Computed values

Ni2TaGa in Fm-3m, (111) surface, no spin by r²SCAN -> work function Φ 4.87 eV
AcIr3B2 in C2/m, (20-1) surface by r²SCAN -> work function Φ 3.97 eV
niccolite (NiAs), (11-20) face, spin polarization neglected by GGA-PBE -> work function Φ 4.82 eV
ThRh in Pm-3m, (110) surface by r2SCAN+rVV10 -> work function Φ 3.04 eV